Calculated properties

1. lutetium stannate (space group C2/m): HISS volume 15 Å³/atom
2. CuAg (space group Pmmn): DFT (LDA) (remark: without LO-TO splitting) highest zone-center phonon frequency 221 cm-1
3. CsRbCd₂P₂ (space group P-3m1), on the lattice of CsKCd2P2: DFT-r2SCAN mean distance to the nearest neighbour 2.933 Å, mean distance from the Rb site to its 12 nearest neighbours 3.618 Å
4. Ag₂ZnPbSe₄ (space group I-42m), at 3 GPa: optB88-vdW density of states within about 0.2 eV of the Fermi level 0.339 states/eV per atom
5. Be2SSe (space group P-4m2), at 4 GPa: DFT-r2SCAN theoretical band gap 2.9 eV
6. sodium metaborate (space group Cmc2₁), +1.5% uniaxial strain along [010]: DFT-PBEsol (remark: without LO-TO splitting) highest zone-center phonon frequency 1438 cm-1
7. CdSnSe₂ (space group P4/mmm), on the lattice of CdHgSe2: DFT-PBEsol (remark: without LO-TO splitting) highest zone-center phonon frequency 160 cm-1
8. PbSi₃ (space group P3m1), on the lattice of SnSi3: rSCAN density of states within about 0.2 eV of the Fermi level 0.147 states/eV per atom
9. Tl₂LiYI₆ (space group Fm-3m): DFT-r2SCAN (remark: doubtful) hole mass (harmonic mean over directions) 0.976 m_e
10. LuAgSn (space group P6₃mc): DFT-PBEsol density of states within about 0.2 eV of the Fermi level 0.169 states/eV per atom, Drude plasma energy (mean over directions) 2.458 eV, Drude plasma energy (in the basal plane) 2.768 eV, resistivity times mean free path, ρλ (mean over directions) 50.08 10⁻¹⁶ Ω m², resistivity times mean free path, ρλ (in the basal plane) 40.52 10⁻¹⁶ Ω m², resistivity times mean free path, ρλ (along c) 94.79 10⁻¹⁶ Ω m²
11. calcium orthogermanate (space group Fddd): HISS theoretical smallest direct gap 6.413 eV
12. Ba₂LaFeO₆ (space group Fm-3m): DFT-PBEsol (remark: not the ground state) Poisson's ratio (Hill average) 0.326, longitudinal speed of sound in a polycrystal 5.682 km/s, transverse speed of sound in a polycrystal 2.888 km/s, elastic Debye temperature 395.8 K